Computed values

rubidium silver ruthenium chloride RbAgRuCl6 (space group No. 5) / r2SCAN+rVV10 / N_v at 300 K: 1.1e+20 cm⁻³ / energy separation to the next valence band of the same spin: 0.04 eV / energy distance to the opposite-spin VBM: 0.32 eV
MgCrV(PO4)2F2 (space group No. 1) / r2SCAN+U / N_v at 300 K: 1.5e+21 cm⁻³ / energy separation to the next valence band of the same spin: 0.27 eV / energy distance to the opposite-spin VBM: 1.39 eV
strontium uranium sulfide SrU2S5 (space group No. 14) / r2SCAN / N_v at 300 K: 3.2e+20 cm⁻³ / energy separation to the next valence band of the same spin: 0.00 eV / energy distance to the opposite-spin VBM: 0.90 eV
potassium mercury neptunium chloride K2HgNpCl6 (space group No. 146) / r2SCAN+rVV10 / N_v at 300 K: 1.7e+20 cm⁻³ / energy separation to the next valence band of the same spin: 0.17 eV / energy distance to the opposite-spin VBM: 0.16 eV
potassium calcium chromium bromide KCaCrBr6 (space group No. 163) / r2SCAN+U+rVV10 / N_v at 300 K: 8.7e+20 cm⁻³ / energy separation to the next valence band of the same spin: 0.00 eV / energy distance to the opposite-spin VBM: 0.07 eV
rubidium nickel cobalt sulfide Rb2Ni2CoS4 (space group No. 69) / r2SCAN / N_v at 300 K: 2e+20 cm⁻³ / energy separation to the next valence band of the same spin: 0.67 eV / energy distance to the opposite-spin VBM: 0.54 eV
PbMn(SeO4)2 (space group R32) / r2SCAN+U / N_v at 300 K: 3.3e+20 cm⁻³ / energy separation to the next valence band of the same spin: 0.08 eV / energy distance to the opposite-spin VBM: 0.94 eV
lithium ytterbium vanadium fluoride Li2YbVF8 (space group No. 82) / r2SCAN+U / N_v at 300 K: 7.9e+20 cm⁻³ / energy separation to the next valence band of the same spin: 0.36 eV / energy distance to the opposite-spin VBM: 1.84 eV
manganese niobium vanadium oxide Mn2Nb3VO12 (space group No. 7) / r2SCAN+U / N_v at 300 K: 5.7e+20 cm⁻³ / energy separation to the next valence band of the same spin: 0.00 eV / energy distance to the opposite-spin VBM: 1.45 eV
Zn3V2Si4O14 (space group No. 15) / r2SCAN+U / N_v at 300 K: 4.7e+20 cm⁻³ / energy separation to the next valence band of the same spin: 0.07 eV / energy distance to the opposite-spin VBM: 2.21 eV
Mn2PaTaO8 (space group Imm2) / r2SCAN+U / N_v at 300 K: 2.4e+19 cm⁻³ / energy separation to the next valence band of the same spin: 0.18 eV / energy distance to the opposite-spin VBM: 1.17 eV
K3AmSb2O6 (space group P-3m1) / r2SCAN / N_v at 300 K: 6.3e+20 cm⁻³ / energy separation to the next valence band of the same spin: 0.00 eV / energy distance to the opposite-spin VBM: 1.93 eV
sodium indium chromium bromide Na3In3CrBr8 (space group No. 12) / r2SCAN+U+rVV10 / N_v at 300 K: 1.4e+20 cm⁻³ / energy separation to the next valence band of the same spin: 0.25 eV / energy distance to the opposite-spin VBM: 0.32 eV
C11H13CuNO6 (space group No. 4) / r2SCAN+rVV10 / N_v at 300 K: 9.6e+20 cm⁻³ / energy separation to the next valence band of the same spin: 0.00 eV / energy distance to the opposite-spin VBM: 0.01 eV
Rb3TiCl6 (space group P-1) / r2SCAN+U+rVV10 / N_v at 300 K: 6.6e+20 cm⁻³ / energy separation to the next valence band of the same spin: 1.69 eV / energy distance to the opposite-spin VBM: 1.78 eV
La2CuFeO6 (space group C2/m) / r2SCAN+U / N_v at 300 K: 1.7e+19 cm⁻³ / energy separation to the next valence band of the same spin: 0.03 eV / energy distance to the opposite-spin VBM: 0.33 eV